## InAsTe3 (P21/m), orbitals: As In Te
r²SCAN+rVV10 results
theoretical minimum vertical gap of the isolated monolayer minus its band gap: 0.04 eV
single-layer E_vac − E_VBM (E_vac − EF for a metal): 5.31 eV
vacuum potential step across an isolated monolayer: 0.00 eV
theoretical Eg(monolayer) − Eg(bulk): 0.14 eV
isolated-layer net areal moment density m/A: 0 μB per nm²